Calculated properties

MACE-MPA-0 (machine-learned potential) predicts that orthorhombic Co-Pd-Pt compound Co₂Pd₃Pt₃ in Fmmm, No. 69 (remark: not the ground state) has a bulk elastic modulus of 201 GPa.
LDA predicts that hexagonal K-Ag compound K₂Ag in P6/mmm, No. 191 has a D(E) averaged from about 0.2 eV below to about 0.2 eV above EF of 0.386 states/eV per atom and a mean carrier speed at the Fermi energy of 6.927 10⁵ m/s.
r²SCAN gives TaRh2 in Cmmm (+0.75% biaxial strain in the (100) plane) a D(E) averaged from about 0.2 eV below to about 0.2 eV above EF of 0.468 states/eV per atom, a strain energy per atom of 1.841 meV/atom and an average in-plane normal stress (+ tensile, − compressive) of 2.674 GPa.
r²SCAN gives trigonal Ni-Cu-Al compound NiCu₁₀Al₃ in P3m1, No. 156 (at 8 GPa) (remark: doubtful) a D(E) averaged from about 0.4 eV below to about 0.4 eV above EF of 0.368 states/eV per atom.
r²SCAN gives tetragonal Al₃PBi₂ in P4/mmm, No. 123 an atomic volume of 21.6 Å³ per atom.
r²SCAN predicts that LiNbRhIn in F-43m has an average electron effective mass of 0.32 m0.
BEEF-vdW predicts that rhombohedral Ce-Ir compound CeIr₃ in R3̄m, No. 166 (+1.6% uniaxial strain along [11-20], other dimensions held) has a D(E) averaged from about 0.4 eV below to about 0.4 eV above EF of 2.001 states/eV per atom, a strain energy per atom of 4.215 meV/atom and a σ (uniaxial, tension positive) of 4.689 GPa.
PET-MAD-S 1.6 (machine-learned potential) predicts that Sc3InGa2Al4Sb10 in C2 has an isotropic shear modulus μ (Hill approximation) of 16.32 GPa, an E_Hill of 44.00 GPa, a ν_VRH of 0.348, a vL (polycrystal) of 3.954 km s⁻¹, an isotropic aggregate VS of 1.907 km s⁻¹ and a Debye temperature (elastic) of 201.6 K.
PBEsol gives tetragonal scandium titanium niobium germanide (Sc₂TiNbGe₂) in P4̄m2, No. 115 (+3% biaxial strain in the (001) plane) a D(E) averaged from about 0.2 eV below to about 0.2 eV above EF of 0.753 states/eV per atom, a strain energy per atom of 19.21 meV/atom and an average in-plane normal stress (+ tensile, − compressive) of 5.835 GPa.
r2SCAN+rVV10 predicts that C5H4N2O2 in P21/m (at 2 GPa) (remark: doubtful) has an average electron effective mass of 2.92 m0.
HSE06 gives cubic iron germanide (Fe₁₃Ge₃) in Pm3̄m, No. 221 a magnetic moment per atom of 2.29 μB/atom.
r²SCAN predicts that hexagonal Ni-Cu-Au compound Ni₈CuAu₃ in P6̄m2, No. 187 has an atomic volume of 12.8 Å³ per atom.
WC gives Cr4AgHgSe8 in F-43m (spins up-up-down-down) a magnetic moment per atom of 0.00 μB/atom.
vdW-DF2 gives orthorhombic Ag₂MgCl₂Br₂ in Cmmm, No. 65 (remark: doubtful) a mh* (harmonic average over directions) of 0.712 m0.
HSE06 predicts that monoclinic Cs₂KHS₂O₈ in C2/m, No. 12 has a mean distance d_avg of the 4 nearest atoms from the S site of 1.481 angstrom.
PBEsol+DMFT predicts that Pt5Cu2Ni in R-3m has a maximum PM-phase persistent d-shell moment of 0.416 μ_B, a maximum short-time (τ = 0) d-shell moment of 1.065 μ_B and a mass enhancement m*/m of 1.304.